Computed values

HSE06 hybrid DFT predicts that SnZn2HgS4 (space group P-42m) (remark: doubtful: the cell and its end members may not have kept one structure) has a ΔH_mix relative to SnHg3S4 (P-43m) and SnZn3S4 (P-43m) of -4.629 meV per atom.
r²SCAN+rVV10 predicts that SnZnHg2S4 (space group P-42m) (remark: doubtful: it includes the strain energy of another functional's geometry) has a ΔH_mix relative to SnHg3S4 (P-43m) and SnZn3S4 (P-43m) of -7.295 meV per atom.